r2SCAN+rVV10 gives Mn4SnTe8 (manganese tin telluride) (R-3m) a shortest Mn–Te bond length of 2.75 Å and a shortest Sn–Te bond length of 3.01 Å.

r2SCAN+rVV10 gives Na3La2NpSe6 (sodium lanthanum neptunium selenide) (C2/m) a shortest Np–Se bond length of 2.95 Å, a shortest La–Se bond length of 3.00 Å and a shortest Na–Se bond length of 3.04 Å.

r2SCAN predicts that Y8PdGa2 (C2/m) has a shortest Y–Pd bond length of 2.95 Å and a shortest Y–Ga bond length of 2.98 Å.

r2SCAN+U predicts that Ba4ZrV3O12 (barium zirconium vanadium oxide) (C2) has a shortest V–O bond length of 1.84 Å, a shortest Zr–O bond length of 2.04 Å and a shortest Ba–O bond length of 2.73 Å.

r2SCAN+U+rVV10 gives K4NiBr6 (potassium nickel bromide) (R-3c) a shortest Ni–Br bond length of 2.62 Å and a shortest K–Br bond length of 3.17 Å.

r2SCAN+rVV10 predicts that SrPu4S8 (strontium plutonium sulfide) (C2/m) has a shortest Pu–S bond length of 2.68 Å and a shortest Sr–S bond length of 3.00 Å.

r2SCAN+rVV10 predicts that La3 Sb1 Te2 (P-3m1) has a shortest La–Sb bond length of 3.21 Å and a shortest La–Te bond length of 3.24 Å.

r2SCAN predicts that the Cu-Be compound CuBe2 (Fd-3m) has a Be–Be nearest-neighbor distance of 2.11 Å and a shortest Cu–Be bond length of 2.47 Å.

r2SCAN gives P1 Rh1 Se1 (P2_1/c) a shortest Rh–P bond length of 2.31 Å and a shortest P–Se bond length of 2.33 Å.

r2SCAN+rVV10 gives Ba3Ru2O7 (barium ruthenium oxide) (Cmmm) a shortest Ru–O bond length of 1.98 Å and a shortest Ba–O bond length of 2.71 Å.

r2SCAN+rVV10 gives Br4 I2 K2 Ta1 (P-1) a shortest Ta–Br bond length of 2.54 Å, a shortest Ta–I bond length of 2.81 Å and a shortest K–Br bond length of 3.40 Å.

r2SCAN+U+rVV10 gives KTlCoI4 (potassium thallium cobalt iodide) (P2_1/m) a shortest Co–I bond length of 2.60 Å, a shortest K–I bond length of 3.46 Å and a shortest Tl–I bond length of 3.51 Å.

r2SCAN predicts that Gd2CoSi2 (gadolinium cobalt silicide) (C2/m) has a shortest Co–Si bond length of 2.35 Å and a shortest Gd–Si bond length of 2.91 Å.

r2SCAN+rVV10 gives AgCu2SnTe4 (silver copper tin telluride) (I-42m) a shortest Cu–Te bond length of 2.55 Å, a shortest Ag–Te bond length of 2.73 Å and a shortest Sn–Te bond length of 2.79 Å.

r2SCAN gives Sr6Ag16N (Im-3m) a shortest Sr–N bond length of 2.64 Å and an Ag–Ag nearest-neighbor distance of 2.81 Å.

r2SCAN+rVV10 gives CsLiYBr5 (cesium lithium yttrium bromide) (C2/c) a shortest Li–Br bond length of 2.51 Å, a shortest Y–Br bond length of 2.77 Å and a shortest Cs–Br bond length of 3.50 Å.